Calculated properties

## AuCu3Sn4 (space group P-3m1)
PET-MAD-S 1.6 (machine-learned potential) results
elastic constant C44: 35.90 GPa
Poisson's ratio (Hill average): 0.346
longitudinal speed of sound in a polycrystal: 3.656 km/s
transverse speed of sound in a polycrystal: 1.774 km/s
elastic Debye temperature: 219.7 K